Relaxed structures from a DFT study of SiH2I adsorbed on Si-terminated CoSi2(111) precovered with 0.7 iPr-dad per nm²

They can include metastable forms and reference structures, such as a clean host or a free molecule. Learned potentials proposed many of the starting structures, and made any amorphous part.

A slab (C8Co48H18IN2Si97), relaxed in rev-vdW-DF2 with the first 72 atoms held:
174
Lattice="13.1029 0 0 -6.5515 11.3475 0 0 0 27.5" pbc="T T F"
Si 4.368 0 6
Si 10.919 0 6
Si 1.092 1.891 6
Si 7.643 1.891 6
Si -2.184 3.783 6
Si 4.368 3.783 6
Si 1.092 5.674 6
Si 7.643 5.674 6
Si -2.184 7.565 6
Si 4.368 7.565 6
Si -5.46 9.456 6
Si 1.092 9.456 6
Co 2.184 0 6.772
Co 8.735 0 6.772
Co -1.092 1.891 6.772
Co 5.46 1.891 6.772
Co 2.184 3.783 6.772
Co 8.735 3.783 6.772
Co -1.092 5.674 6.772
Co 5.459 5.674 6.772
Co -4.368 7.565 6.772
Co 2.184 7.565 6.772
Co -1.092 9.456 6.772
Co 5.459 9.456 6.772
Si 0 0 7.544
Si 6.551 0 7.544
Si 3.276 1.891 7.544
Si 9.827 1.891 7.544
Si 0 3.783 7.544
Si 6.551 3.783 7.544
Si -3.276 5.674 7.544
Si 3.276 5.674 7.544
Si 0 7.565 7.544
Si 6.551 7.565 7.544
Si -3.276 9.456 7.544
Si 3.276 9.456 7.544
Si 2.184 0 9.088
Si 8.735 0 9.088
Si -1.092 1.891 9.088
Si 5.46 1.891 9.088
Si 2.184 3.783 9.088
Si 8.735 3.783 9.088
Si -1.092 5.674 9.088
Si 5.459 5.674 9.088
Si -4.368 7.565 9.088
Si 2.184 7.565 9.088
Si -1.092 9.456 9.088
Si 5.459 9.456 9.088
Co 0 0 9.861
Co 6.551 0 9.861
Co 3.276 1.891 9.861
Co 9.827 1.891 9.861
Co 0 3.783 9.861
Co 6.551 3.783 9.861
Co -3.276 5.674 9.861
Co 3.276 5.674 9.861
Co 0 7.565 9.861
Co 6.551 7.565 9.861
Co -3.276 9.456 9.861
Co 3.276 9.456 9.861
Si 4.368 0 10.633
Si 10.919 0 10.633
Si 1.092 1.891 10.633
Si 7.643 1.891 10.633
Si -2.184 3.783 10.633
Si 4.368 3.783 10.633
Si 1.092 5.674 10.633
Si 7.643 5.674 10.633
Si -2.184 7.565 10.633
Si 4.368 7.565 10.633
Si -5.46 9.456 10.633
Si 1.092 9.456 10.633
Si 3.274 1.915 12.186
Si 9.831 1.889 12.175
Si 0.003 3.783 12.178
Si 6.553 3.804 12.182
Si 3.278 5.678 12.179
Si 9.813 5.67 12.189
Si -0.018 7.572 12.184
Si 6.556 7.559 12.177
Si -3.279 9.451 12.18
Si 3.294 9.455 12.187
Si -6.539 11.338 12.185
Si -0.003 11.346 12.176
Co 4.362 0.003 12.912
Co 10.931 0.012 12.942
Co 1.085 1.896 12.947
Co 7.64 1.891 12.914
Co -2.175 3.77 12.934
Co 1.089 5.679 12.918
Co 1.099 9.462 12.927
Co 4.375 3.812 12.964
Co 7.633 5.694 13.002
Co 4.382 7.545 12.951
Co -2.21 7.564 12.955
Co 7.655 9.432 12.954
Si 2.186 0.002 13.698
Si 5.455 1.9 13.682
Si 2.182 3.791 13.714
Si 8.736 3.776 13.674
Si -1.1 5.671 13.694
Si 2.181 7.568 13.693
Si -1.094 9.46 13.699
Si 5.464 9.453 13.699
Si 2.193 11.346 13.705
Si -1.088 1.891 13.755
Si 5.461 5.681 13.813
Si -4.364 7.561 13.805
Si 4.38 0.007 15.21
Si 10.918 0.024 15.249
Si 7.644 1.849 15.198
Si -2.166 3.761 15.24
Si 1.086 5.697 15.209
Si 1.096 9.474 15.234
Si 1.077 1.905 15.254
Si 4.377 3.799 15.277
Si 7.625 5.699 15.313
Si -2.201 7.578 15.269
Si 4.342 7.553 15.255
Si 7.65 9.436 15.252
Co 8.723 3.776 15.948
Co 2.178 0.003 15.994
Co 8.746 0.004 16.023
Co 5.458 1.884 15.977
Co 2.178 3.789 16.019
Co -1.088 5.678 15.992
Co 2.167 7.585 15.995
Co -1.073 9.461 16
Co 5.451 9.47 15.99
Co -1.099 1.912 16.184
Co 5.459 5.705 16.23
Co -4.355 7.584 16.216
Si -3.228 5.607 16.635
Si -3.204 9.535 16.649
Si -6.535 11.321 16.622
Si 6.548 0.01 16.696
Si 3.278 1.88 16.656
Si 9.764 1.909 16.675
Si 6.581 3.688 16.661
Si 0.027 3.846 16.693
Si 3.186 5.707 16.66
Si 0.004 7.566 16.697
Si 6.454 7.638 16.738
Si 3.276 9.459 16.686
N 6.099 4.758 18.067
N 7.615 7.564 18.122
H 4.234 3.867 18.35
H -5.441 9.638 18.355
Si 12.063 1.744 18.482
C 7.259 5.178 18.794
C 7.891 6.363 18.813
C 5.031 4.248 19.009
C 7.697 8.769 19.031
H 11.343 0.57 19.088
H 0.321 1.784 19.123
H 4.148 6.232 19.23
H -3.225 8.602 19.208
H 5.999 2.306 19.264
H 7.723 4.397 19.404
H 8.779 6.41 19.45
H 5.544 8.82 19.359
I 10.948 3.624 19.846
C -4.105 8.837 19.828
C 5.514 3.083 19.875
C 4.478 5.388 19.856
C 6.475 8.818 19.945
H -3.98 9.861 20.208
H 4.642 2.625 20.366
H 3.611 5.033 20.433
H 6.498 9.741 20.544
H 5.237 5.756 20.561
H 6.462 7.959 20.633
H 6.207 3.406 20.665
H -4.112 8.159 20.695

A slab (C8Co48H18IN2Si97), relaxed in rev-vdW-DF2 with the first 72 atoms held:
174
Lattice="13.1029 0 0 -6.5515 11.3475 0 0 0 27.5" pbc="T T F"
Si 4.368 0 6
Si 10.919 0 6
Si 1.092 1.891 6
Si 7.643 1.891 6
Si -2.184 3.783 6
Si 4.368 3.783 6
Si 1.092 5.674 6
Si 7.643 5.674 6
Si -2.184 7.565 6
Si 4.368 7.565 6
Si -5.46 9.456 6
Si 1.092 9.456 6
Co 2.184 0 6.772
Co 8.735 0 6.772
Co -1.092 1.891 6.772
Co 5.46 1.891 6.772
Co 2.184 3.783 6.772
Co 8.735 3.783 6.772
Co -1.092 5.674 6.772
Co 5.459 5.674 6.772
Co -4.368 7.565 6.772
Co 2.184 7.565 6.772
Co -1.092 9.456 6.772
Co 5.459 9.456 6.772
Si 0 0 7.544
Si 6.551 0 7.544
Si 3.276 1.891 7.544
Si 9.827 1.891 7.544
Si 0 3.783 7.544
Si 6.551 3.783 7.544
Si -3.276 5.674 7.544
Si 3.276 5.674 7.544
Si 0 7.565 7.544
Si 6.551 7.565 7.544
Si -3.276 9.456 7.544
Si 3.276 9.456 7.544
Si 2.184 0 9.088
Si 8.735 0 9.088
Si -1.092 1.891 9.088
Si 5.46 1.891 9.088
Si 2.184 3.783 9.088
Si 8.735 3.783 9.088
Si -1.092 5.674 9.088
Si 5.459 5.674 9.088
Si -4.368 7.565 9.088
Si 2.184 7.565 9.088
Si -1.092 9.456 9.088
Si 5.459 9.456 9.088
Co 0 0 9.861
Co 6.551 0 9.861
Co 3.276 1.891 9.861
Co 9.827 1.891 9.861
Co 0 3.783 9.861
Co 6.551 3.783 9.861
Co -3.276 5.674 9.861
Co 3.276 5.674 9.861
Co 0 7.565 9.861
Co 6.551 7.565 9.861
Co -3.276 9.456 9.861
Co 3.276 9.456 9.861
Si 4.368 0 10.633
Si 10.919 0 10.633
Si 1.092 1.891 10.633
Si 7.643 1.891 10.633
Si -2.184 3.783 10.633
Si 4.368 3.783 10.633
Si 1.092 5.674 10.633
Si 7.643 5.674 10.633
Si -2.184 7.565 10.633
Si 4.368 7.565 10.633
Si -5.46 9.456 10.633
Si 1.092 9.456 10.633
Si 6.557 0.021 12.183
Si 3.28 1.895 12.176
Si 9.84 1.902 12.189
Si -0.019 3.793 12.182
Si 6.559 3.782 12.181
Si -3.272 5.668 12.176
Si 3.261 5.688 12.187
Si -0.002 7.565 12.181
Si 6.559 7.55 12.185
Si -3.28 9.442 12.188
Si 3.278 9.455 12.177
Si -6.55 11.344 12.174
Co 4.363 0 12.926
Co 1.094 1.894 12.914
Co 4.37 3.789 12.912
Co 4.373 7.574 12.946
Co 1.092 9.463 12.917
Co 7.631 9.454 12.941
Co 4.376 11.335 12.935
Co 7.66 1.913 12.958
Co -2.197 3.803 13.002
Co 1.066 5.683 12.965
Co 7.661 5.651 12.955
Co -2.171 7.545 12.95
Si 8.745 0.005 13.698
Si -1.087 1.889 13.676
Si 5.459 1.896 13.7
Si 2.18 3.791 13.681
Si 5.46 5.673 13.698
Si -4.365 7.56 13.696
Si 2.181 7.572 13.712
Si -1.091 9.461 13.693
Si -4.368 11.341 13.705
Si 8.738 3.778 13.808
Si -1.097 5.677 13.811
Si 5.461 9.454 13.755
Si 4.35 0.005 15.233
Si 1.129 1.87 15.197
Si 4.355 3.774 15.211
Si 1.076 9.473 15.209
Si 7.625 9.47 15.248
Si 4.379 11.324 15.239
Si 7.642 1.912 15.272
Si -2.197 3.812 15.312
Si 1.073 5.672 15.278
Si 7.659 5.658 15.251
Si -2.16 7.581 15.255
Si 4.365 7.584 15.253
Co -1.081 1.901 15.949
Co 5.445 1.875 16.001
Co 2.19 3.78 15.976
Co 5.46 5.678 15.995
Co -4.375 7.579 15.988
Co 2.183 7.572 16.015
Co -1.102 9.479 15.996
Co -4.378 11.339 16.023
Co 2.178 11.343 15.995
Co 8.71 3.78 16.223
Co -1.121 5.688 16.225
Co 5.446 9.474 16.183
Si 9.861 1.816 16.639
Si 6.448 3.756 16.65
Si 6.567 7.539 16.619
Si 0.017 0.067 16.678
Si 3.269 1.9 16.695
Si 0.067 3.711 16.663
Si 3.284 5.666 16.654
Si -3.29 5.794 16.736
Si 0.018 7.657 16.658
Si -3.277 9.459 16.686
Si 3.209 9.463 16.69
Si -0.003 11.343 16.698
N -0.622 4.663 18.066
N 9.292 4.751 18.12
H 1.081 5.835 18.35
H 7.475 5.751 18.356
Si 5.563 9.338 18.482
C -1.567 3.868 18.794
C 10.195 3.912 18.812
C 0.351 5.336 19.009
C 8.21 5.286 19.031
H 4.847 8.181 19.125
H 6.941 9.37 19.084
H 7.26 3.317 19.215
H -0.928 7.092 19.225
H 1.549 3.527 19.269
H -1.122 3.075 19.403
H 9.71 3.166 19.448
H -3.856 7.176 19.353
C 7.501 4.197 19.832
I 4.502 11.247 19.849
C 1.118 4.337 19.878
C -0.361 6.386 19.852
C 8.784 6.37 19.942
H 6.554 4.604 20.215
H 1.949 4.864 20.368
H 0.377 6.961 20.43
H 7.975 6.813 20.542
H -1.061 5.913 20.557
H 9.535 5.951 20.629
H 0.49 3.9 20.668
H 8.094 3.864 20.698

A slab (C8Co48H18IN2Si97), relaxed in rev-vdW-DF2 with the first 72 atoms held:
174
Lattice="13.1029 0 0 -6.5515 11.3475 0 0 0 27.5" pbc="T T F"
Si 4.368 0 6
Si 10.919 0 6
Si 1.092 1.891 6
Si 7.643 1.891 6
Si -2.184 3.783 6
Si 4.368 3.783 6
Si 1.092 5.674 6
Si 7.643 5.674 6
Si -2.184 7.565 6
Si 4.368 7.565 6
Si -5.46 9.456 6
Si 1.092 9.456 6
Co 2.184 0 6.772
Co 8.735 0 6.772
Co -1.092 1.891 6.772
Co 5.46 1.891 6.772
Co 2.184 3.783 6.772
Co 8.735 3.783 6.772
Co -1.092 5.674 6.772
Co 5.459 5.674 6.772
Co -4.368 7.565 6.772
Co 2.184 7.565 6.772
Co -1.092 9.456 6.772
Co 5.459 9.456 6.772
Si 0 0 7.544
Si 6.551 0 7.544
Si 3.276 1.891 7.544
Si 9.827 1.891 7.544
Si 0 3.783 7.544
Si 6.551 3.783 7.544
Si -3.276 5.674 7.544
Si 3.276 5.674 7.544
Si 0 7.565 7.544
Si 6.551 7.565 7.544
Si -3.276 9.456 7.544
Si 3.276 9.456 7.544
Si 2.184 0 9.088
Si 8.735 0 9.088
Si -1.092 1.891 9.088
Si 5.46 1.891 9.088
Si 2.184 3.783 9.088
Si 8.735 3.783 9.088
Si -1.092 5.674 9.088
Si 5.459 5.674 9.088
Si -4.368 7.565 9.088
Si 2.184 7.565 9.088
Si -1.092 9.456 9.088
Si 5.459 9.456 9.088
Co 0 0 9.861
Co 6.551 0 9.861
Co 3.276 1.891 9.861
Co 9.827 1.891 9.861
Co 0 3.783 9.861
Co 6.551 3.783 9.861
Co -3.276 5.674 9.861
Co 3.276 5.674 9.861
Co 0 7.565 9.861
Co 6.551 7.565 9.861
Co -3.276 9.456 9.861
Co 3.276 9.456 9.861
Si 4.368 0 10.633
Si 10.919 0 10.633
Si 1.092 1.891 10.633
Si 7.643 1.891 10.633
Si -2.184 3.783 10.633
Si 4.368 3.783 10.633
Si 1.092 5.674 10.633
Si 7.643 5.674 10.633
Si -2.184 7.565 10.633
Si 4.368 7.565 10.633
Si -5.46 9.456 10.633
Si 1.092 9.456 10.633
Si -0.002 0.003 12.176
Si 3.276 1.877 12.19
Si 9.811 1.895 12.185
Si 0.001 3.783 12.178
Si 6.545 3.776 12.181
Si -3.258 5.687 12.185
Si 3.292 5.659 12.184
Si 0.004 7.568 12.18
Si 6.551 7.566 12.176
Si -3.26 9.471 12.182
Si 3.265 9.47 12.187
Si -0.011 11.345 12.178
Co 10.924 0.016 12.941
Co 1.078 1.892 12.938
Co -2.178 3.778 12.944
Co 1.102 5.67 12.918
Co 7.644 5.673 12.911
Co 4.368 7.572 12.924
Co -5.456 9.457 12.918
Co 4.388 0.002 13
Co 7.614 1.885 12.95
Co 4.375 3.757 12.959
Co -2.165 7.591 12.961
Co 1.069 9.459 12.953
Si 8.731 0.002 13.702
Si 2.184 3.771 13.71
Si 8.732 3.784 13.682
Si -1.082 5.678 13.697
Si 5.46 5.673 13.699
Si -4.359 7.566 13.685
Si 2.188 7.563 13.693
Si 5.454 9.461 13.699
Si -4.371 11.346 13.691
Si 5.452 1.891 13.804
Si 12.007 1.895 13.754
Si -1.086 9.464 13.813
Si 10.941 0.009 15.248
Si 1.059 1.895 15.243
Si 7.619 1.882 15.248
Si 1.116 5.677 15.208
Si 7.635 5.691 15.209
Si 4.379 7.574 15.23
Si 7.607 9.435 15.202
Si -2.17 3.78 15.254
Si 4.378 3.77 15.274
Si -2.179 7.588 15.272
Si 1.095 9.429 15.256
Si -2.161 11.343 15.312
Co 8.754 0 15.998
Co 2.177 3.784 16.02
Co 8.731 3.778 15.967
Co -1.085 5.679 15.989
Co 5.447 5.688 16.001
Co 2.21 7.559 15.995
Co 8.729 7.559 15.983
Co 5.455 9.463 16.011
Co -4.372 11.334 15.972
Co -1.091 1.906 16.182
Co 5.467 1.906 16.21
Co -1.066 9.473 16.229
Si 3.197 1.898 16.645
Si 9.791 1.898 16.623
Si 6.582 3.878 16.642
Si 9.817 5.662 16.644
Si 0.07 7.503 16.649
Si 0.026 3.846 16.69
Si 3.272 5.679 16.705
Si 6.554 7.563 16.696
Si -3.372 9.434 16.672
Si 3.279 9.456 16.685
Si -6.515 11.299 16.671
Si 0.113 11.301 16.738
N 6.027 0.913 18.131
N -2.195 9.537 18.074
H -2.035 7.47 18.33
H 7.802 1.994 18.352
Si 12.03 1.759 18.48
C 4.863 0.537 18.836
C -2.395 10.743 18.819
C 7.034 1.592 19.033
C -2.1 8.342 19.001
H 11.318 0.584 19.089
H 0.265 1.85 19.16
H 5.8 3.398 19.209
H 0.061 8.566 19.219
H -4.265 8.203 19.262
H 1.607 11.103 19.363
H 4.474 1.319 19.495
H -3.283 10.738 19.457
C 6.449 2.757 19.827
I 10.814 3.636 19.785
C -0.834 8.418 19.844
C 7.692 0.563 19.948
C -3.347 8.163 19.869
H 7.282 3.376 20.193
H -3.303 7.169 20.34
H -0.707 7.479 20.403
H 8.48 1.052 20.54
H 6.958 0.123 20.64
H -0.89 9.248 20.565
H 5.875 2.42 20.703
H -3.409 8.908 20.675
